monoclinic potassium magnesium uranium selenide (K₂MgU₂Se₆) in C2/m by r2SCAN+rVV10 => magnetization 0.14 T, spin polarization of the density of states at the Fermi level 100 %
tetragonal zirconium cobalt ruthenium boride (Zr₂CoRu₅B₂) in P4/mbm by r²SCAN => magnetization 0.27 T, spin polarization of the density of states at the Fermi level 14 %
tetragonal Sc₅Co₄Sn intermetallic in P4/mmm by r²SCAN => magnetization 0.12 T, spin polarization of the density of states at the Fermi level 27 %
hexagonal hafnium iron silicide (Hf₆FeSi₂) in P-62m by r²SCAN => magnetization 0.16 T, spin polarization of the density of states at the Fermi level -22 %
trigonal Ac₆LiSi₂S₁₄ in P3 by r2SCAN+rVV10 => magnetization 0.016 T, spin polarization of the density of states at the Fermi level -42 %
Ba3Cr(BO3)3 in R-3 by r2SCAN+U => magnetization 0.17 T
tetragonal Ni₅Pt₄Au intermetallic in P4/mmm by r²SCAN => magnetization 0.51 T, spin polarization of the density of states at the Fermi level -63 %
orthorhombic Ni₃RhIr₂ intermetallic in Fddd by r²SCAN => magnetization 0.092 T, spin polarization of the density of states at the Fermi level 3 %
elpasolite GdLiCs₂Br₆ by r2SCAN+rVV10 => magnetization 0.24 T
hexagonal ytterbium cobalt phosphide (Yb₂Co₁₂P₇) in P-6 by r²SCAN => magnetization 0.36 T, spin polarization of the density of states at the Fermi level 61 %
trigonal rubidium potassium rhenium fluoride (RbKReF₆) in P-31c by r²SCAN => magnetization 0.22 T
monoclinic barium ytterbium silver sulfide (Ba₂YbAg₅S₆) in C2/m by r²SCAN => magnetization 0.029 T, spin polarization of the density of states at the Fermi level -58 %
triclinic sodium lithium nickel chloride (Na₂LiNiCl₆) in P1 by r2SCAN+U => magnetization 0.054 T
monoclinic indium aluminum chromium sulfide (InAl₂CrS₆) in C2/c by r²SCAN => magnetization 0.17 T
monoclinic yttrium copper germanide (Y₂CuGe) in P2₁/m by r²SCAN => magnetization 0.11 T, spin polarization of the density of states at the Fermi level 46 %
hexagonal Ti₃Co₂Au₃ intermetallic in P-62m by r²SCAN => magnetization 0.006 T, spin polarization of the density of states at the Fermi level 24 %